Task: estimate the DFT-PBE result for rock-salt VN [Fm-3m, no. 225].
Answer: density of states within about 0.2 eV of the Fermi level 0.882 states/eV per atom and mean Fermi velocity 4.219 10⁵ m/s

Task: estimate the DFT-PBE result for NaCrTeS4 [P2/m, no. 10].
Answer: largest spin moment on one atom 2.860 μB

Q: What does DFT-PBE give for Ta3NbN4 [Pmm2, no. 25]?
A: The density of states within about 0.2 eV of the Fermi level is 0.044 states/eV per atom.

Task: estimate the LDA (VWN) result for RuNiCu2Al4 [Pmmm].
Answer: calculated band gap 0.00 eV

Q: What does DFT-PBE give for Pb2SbVO6 [Amm2, no. 38] (+0.75% biaxial strain parallel to (100))?
A: The longest distance from V to its first shell of neighbours is 1.769 Å and the strain normal to the (100) plane is -0.284 %.

Task: estimate the DFT (LDA) result for MnSnN2 [P3m1].
Answer: volume 13.4 Å³/atom

Q: What does WC give for Ge2ZrTiO6 [Fm-3m]?
A: The calculated band gap is 1.57 eV.

Q: What does PET-MAD-S 1.6 (machine-learned potential) give for HfZr3O8 [I-42m] (+1% uniaxial strain along [110])?
A: The energy relative to the unstrained cell is 0.957 meV/atom and the uniaxial stress, positive in tension is 2.608 GPa.